Compound; Space group; Case; Functional; Remark; Result
wurtzite GaN; P63mc; Cd on Ga's site next to Mn on Ga's site, charge -1, spin 2, about Cs symmetry, nucleus: Ga with 4 N at 1.95 Å, 3.18 Å from the atom with the most spin, mean of 2 alike; HSE06; the sign means little, as η is near 1; "e²qQ/h for ⁶⁹Ga -1.53 MHz; asymmetry of the EFG tensor 0.90"
beta-Ga₂O₃; C2/m, No. 12; sulfur–sulfur complex (S_O–S_O), charge +1, spin 1/2, on the O site with 3 Ga at a mean 1.91 Å and the O site with 3 Ga at a mean 1.91 Å, about Ci symmetry, nucleus: Ga with 4 O at 1.83 to 1.86 Å, 4.77 Å from the atom with the most spin, mean of 2 alike; DD-PBE0 on HSE06 geometries; "this charge is never the stable one; the sign means little, as η is near 1"; e²qQ/h for ⁶⁹Ga -14.6 MHz